First-principles data

| Compound | Case | Functional | Remark | Result |
|---|---|---|---|---|
| interstitial H2O (molecular or as 2 OH) in a-In-Ga-Zn-O with In:Ga:Zn = 1:1:2 | at a site beside a void where it rests at charge 0 as two hydroxyls, with O bonded to Zn at 2.06 Å, Zn at 2.08 Å, In at 2.18 Å, and O bonded to Ga at 1.90 Å, Zn at 2.07 Å, Fermi level at the conduction band minimum, against water vapour | DD-PBE0 | a learned potential made the glass; not checked against measurements, and a related check on crystals missed; without dispersion; one site in one model | defect formation energy E^f[X^q] for q = 0 -1.52 eV |
| amorphous In-Ga-Zn oxide (In:Ga:Zn = 3:1:1) | O atom (bonded to 2 In and 1 Ga at 1.87 to 2.16 Å) (the higher in coupling of 2 such), defect-free, quenched sample 6 | DFT (r2SCAN) | such values missed their lab check; a learned potential made the glass | C_Q(¹⁷O) 5.21 MHz; EFG asymmetry parameter η 0.69 |